With r2SCAN on HSE06 geometries, we obtain for the complex formed by an O interstitial and an O interstitial in alpha-Al2O3 (space group R-3c, No. 167) (charge +2, spin 1, about C1 symmetry, nucleus: O with 4 Al at 1.84 to 2.03 Å, 5.64 Å from the atom with the most spin) a quadrupole coupling eQVzz/h of ¹⁷O of 1.93 MHz and a net spin on the atom (in its Voronoi cell) of 0.083 electrons. Calculations on a missing O atom in quartz (SiO2) (space group P3_221, No. 154) (charge -1, spin 1/2, about C1 symmetry, nucleus: O with 2 Si at 1.61 to 1.63 Å, 4.23 Å from the atom with the most spin) with r2SCAN on HSE06 geometries (remark: a lower, rearranged state exists) yield a quadrupole coupling eQVzz/h of ¹⁷O of -5.00 MHz and a net spin on the atom (in its Voronoi cell) of 0.006 electrons. Calculations on the C interstitial in baddeleyite-type HfO2 (charge +1, spin 1/2, about C1 symmetry, nucleus: O with 4 Hf at 2.08 to 2.24 Å, 2.54 Å from the atom with the most spin) with r2SCAN on HSE06 geometries yield a quadrupole coupling eQVzz/h of ¹⁷O of -1.05 MHz and a net spin on the atom (in its Voronoi cell) of 0.021 electrons. Calculations on Ga on Zn's site next to N on O's site in InGaZnO4 (space group P2/m) (Ga and Zn ordered in rows, charge +1, spin 1/2, on the O site with 2 Ga and 2 Zn at a mean 2.03 Å, about Cs symmetry, nucleus: O with 1 Ga at 1.91 Å and 3 In at 2.20 to 2.21 Å, 2.8 Å from the atom with the most spin) with r2SCAN on HSE06 geometries yield a quadrupole coupling eQVzz/h of ¹⁷O of -1.28 MHz and a net spin on the atom (in its Voronoi cell) of 0.030 electrons. With r2SCAN on HSE06 geometries, we obtain for N on O's site in monoclinic ZrO2 (space group P21/c) (charge 0, spin 1/2, on the O site with 3 Zr at a mean 2.09 Å, about C1 symmetry, nucleus: O with 3 Zr at 2.04 to 2.17 Å, 2.79 Å from the atom with the most spin) (remark: this charge is never the stable one; the sign means little, as η is near 1) a quadrupole coupling eQVzz/h of ¹⁷O of -0.82 MHz. Calculations on a Cu-for-Ga substitution in beta-Ga2O3 (space group C2/m, No. 12) (charge -1, spin 1/2, on the Ga site with 6 O at a mean 2.00 Å, about C1 symmetry, nucleus: O with 2 Ga at 1.80 to 1.88 Å and 1 Cu at 2.08 Å, 2.08 Å from the atom with the most spin) with r2SCAN on HSE06 geometries yield a quadrupole coupling eQVzz/h of ¹⁷O of -4.46 MHz and a net spin on the atom (in its Voronoi cell) of 0.025 electrons.